Computed values

We ran r²SCAN+rVV10 on the (102) surface of alpha-KNO3 (space group Pnma) and found that its surface energy is 0.25 J/m2.
When MnCdGeO4 (001) (space group Imma) (alternate slab termination) is calculated with r²SCAN+U+rVV10, the surface energy is 1.27 J/m2.